Computed values

compound  space group  theory  result
Ag₄CuI₅  C2/m  r2SCAN+rVV10  shear modulus 7 GPa; E-modulus 18 GPa
Ta₅W₄Sb₃  P4₂/mmc  r2SCAN+rVV10  ρ_calc 16.02 g cm⁻³; formation energy with respect to competing phases 247 meV/atom; atomisation energy per atom 6.89 eV per atom; DOS at the Fermi level 0.46 per eV per atom